1. PbZnSnS3 (P3m1, #156): DFT (PBEsol) electronic DOS in a window of about ±0.2 eV centered on the Fermi energy 0.060 states/eV per atom
2. KNaSn2Bi2 (P4mm, #99): r2SCAN meta-GGA electronic DOS in a window of about ±0.2 eV centered on the Fermi energy 0.391 states/eV per atom
3. As5P3 (P3m1, #156), uniaxial [11-20] strain of +2%: r²SCAN+D3(BJ) electronic DOS in a window of about ±0.2 eV centered on the Fermi energy 0.124 states/eV per atom, ΔE vs. the undeformed cell 3.428 meV atom⁻¹, axial stress under uniaxial loading (tensile positive) 2.299 GPa
4. ZrPd2Cd (Fm-3m, #225): HSE06 hybrid DFT electronic DOS in a window of about ±0.2 eV centered on the Fermi energy 0.495 states/eV per atom, Fermi velocity averaged over the Fermi surface 6.335 10⁵ m/s
5. CuAl5 (P4/mmm, #123): DFT (PBEsol) (remark: doubtful) electronic DOS in a window of about ±0.2 eV centered on the Fermi energy 0.337 states/eV per atom
6. Ti3Sn (Pm-3m), +1.6% biaxial strain in the (001) plane, other dimensions held: BEEF-vdW electronic DOS in a window of about ±0.2 eV centered on the Fermi energy 1.582 states/eV per atom, Fermi velocity averaged over the Fermi surface 1.854 10⁵ m/s, ΔE vs. the undeformed cell 5.544 meV atom⁻¹, ⟨σ_∥⟩ (tension positive) 3.450 GPa
7. InGa2PBi2 (I-4m2, #119): r2SCAN meta-GGA electronic DOS in a window of about ±0.2 eV centered on the Fermi energy 0.074 states/eV per atom
8. chromium phosphide (CrP) (Cmcm, #63): r2SCAN meta-GGA electronic DOS in a window of about ±0.2 eV centered on the Fermi energy 0.849 states/eV per atom, Fermi velocity averaged over the Fermi surface 2.708 10⁵ m/s